Calculated properties

TiZn2Si (P4/mmm) | DFT (r2SCAN) | unscreened Drude plasma energy 5.23 eV | minimum unscreened plasma energy over polarizations 4.49 eV | lowest plasmon frequency 16.34 eV | solar absorptivity of the opaque material 47 % | T_vis of a 10 nm film 21 % | spectral width of the hyperbolic regime 0.00 eV
TiNbGe (P4/nmm, #129) | DFT (r2SCAN) | unscreened Drude plasma energy 2.95 eV | lowest plasmon frequency 18.68 eV | solar absorptivity of the opaque material 43 % | T_vis of a 10 nm film 23 % | avg. Im ε_inter for λ from 800 to 2500 nm 41
La₂NiCuZn₄ (Amm2, #38) | DFT (r2SCAN) | unscreened Drude plasma energy 3.39 eV | minimum unscreened plasma energy over polarizations 2.65 eV | lowest plasmon frequency 12.55 eV | −ε′/ε″ (633 nm) 0.05 | solar absorptivity of the opaque material 39 % | T_vis of a 10 nm film 18 %
La₂AgIn (P4/mmm, #123) | DFT (r2SCAN) | unscreened Drude plasma energy 3.62 eV | minimum unscreened plasma energy over polarizations 3.50 eV | lowest plasmon frequency 10.94 eV | −ε′/ε″ (633 nm) 0.25 | solar absorptivity of the opaque material 41 % | T_vis of a 10 nm film 28 %